DFT results

Calculations on Ni8CoY3 (space group R-3m) with r²SCAN yield a nearest neighbours (Ni–Ni) of 2.43 Å, a nearest neighbours (Co–Ni) of 2.51 Å and a nearest neighbours (Y–Ni) of 2.83 Å.

Calculations on LaNaK2Br6 (space group P2_1/c) with r2SCAN+rVV10 yield a mean Bader basin volume (K) of 22.2 Å³, a mean Bader basin volume (Na) of 9.5 Å³, a mean Bader basin volume (La) of 21.5 Å³ and a mean Bader basin volume (Br) of 43.4 Å³.

Calculations on OsCd2K3O6 (space group C2/m) with r²SCAN yield an electron density of states mass of 5.1 m_e, an effective density of conduction states at 300 K of 2.9e+20 per cm³, a distance to the next conduction band of its spin of 0.23 eV, a hole mass of 2.8 m_e, a hole density of states mass of 8.1 m_e and an effective density of valence states at 300 K of 5.8e+20 per cm³.

With r2SCAN+rVV10, we obtain for Ba6SbAs2P (space group P21/c) an electron mass (at 15° from c) of 0.23 m_e, an electron mass (along b) of 0.32 m_e and an electron mass (at 15° from the normal to the bc plane) of 0.34 m_e.